{"compound": "Mo3Nb2VS12", "system": "nanosheet", "method": "PET-OMAD-S (machine-learned potential)", "E_mix (reference: MoVS4 and MoNbS4 sheets of the same type) [meV per atom]": 1.601}